At the r2SCAN meta-GGA level, tetragonal ordered BeS0.5Se0.5 [No. 115] shows a volume per atom of 15.8 Å3/atom.
According to SevenNet-l3i5 (machine-learned potential), rhombohedral intermetallic Sr2OsGa [No. 160] has a volume per atom of 34.9 Å3/atom.